First-principles data

YGaO3 in P4mm, on the lattice of BiGaO3 / DD-RSH-CAM / calculated band gap: 5.79 eV